Calculated properties

IrPtAg2Cu6 [Pm, monoclinic]
functional: DFT-LDA
remark: doubtful
alloy formation enthalpy from the R3m parent compounds PtAgCu3 and IrAgCu3: 3.422 meV per atom